Within HSE06, Ba₄La₂AlInO₂ (I4/mmm, tetragonal) is found to have a bulk elastic modulus of 43 GPa.
Within PBEsol, SrTa2S4O2 (C2) (remark: doubtful: the cell and its end members may not have kept one structure) is found to have an excess enthalpy over a mechanical mixture of P3̄1m SrTa₂O₆ and P3̄1m SrTa₂S₆ of -7.389 meV atom⁻¹.
NaLiZrF₆ (P312, trigonal) was studied in vdW-DF3-opt2 (remark: doubtful), where its hole effective mass m_h* harmonically averaged over directions equals 6.878 m_e.
Within PBEsol, TiZrGe (Ima2, orthorhombic) (lattice fixed to that of TiNbGe) is found to have a N(E) within ~0.2 eV of E_F of 0.538 states/eV per atom, a polarization-averaged intraband plasma energy of 3.611 eV and a ⟨ρλ⟩ (orientational average) of 15.78 10⁻¹⁶ Ω m².
Ba₂Ga₃Si (P6/mmm, hexagonal) (biaxially strained by -1% in the (112̄0) plane) was studied in HISS, where its volume equals 27.3 Å³ per atom.
Pr₂Sn₂O₅S₂ (I4/mmm, tetragonal) (lattice fixed to that of Pr₂Ti₂O₅S₂) was studied in PBEsol, where its magnetic moment equals 0.36 μB/atom.
Nb3CrC4 (Pm-3m) (-1% biaxial strain in the (001) plane) was studied in LDA (VWN), where its N(E) within ~0.2 eV of E_F equals 0.437 states/eV per atom, its spin polarization near the Fermi level equals 15.11 % and its maximum local spin moment equals 1.791 μB.
MgTiPtCu (F-43m) was studied in PET-OMat-S (machine-learned potential), where its G_VRH equals 42.65 GPa, its E_VRH equals 115.0 GPa, its elastic constant C11 equals 150.8 GPa, its elastic constant C12 equals 114.3 GPa, its elastic constant C44 equals 74.38 GPa and its Hill-averaged Poisson ratio equals 0.348.
Within PBEsol, Ni₂PdSi₂ (P4/mbm, tetragonal) is found to have a bulk elastic modulus of 207 GPa.
Li₂ScGaSe₄ (I4̄, tetragonal) was studied in PBEsol, where its E_f equals -1.12 eV atom⁻¹.
Within LAK, Be₂CdHgTe₄ (I4̄, tetragonal) is found to have a theoretical E_g of 1.63 eV.
Within HSE06, La4Ru4Si3Ge (I4mm) (at 1.5 GPa) is found to have a volume of 21.2 Å³ per atom.
LiLaOS (P4/nmm, tetragonal) was studied in r2SCAN, where its theoretical lowest direct bandgap equals 3.671 eV.
Within r2SCAN, InGa3Al2Sb6 (Pmm2) is found to have a theoretical lowest direct bandgap of 0.531 eV.
Within LDA, LuNi₄Sn (Cmmm, orthorhombic) is found to have a theoretical E_g of 0.00 eV.
Mg2Y3Sn (P-3m1) was studied in PBEsol, where its room-temperature resistivity equals 52.9 uOhm cm.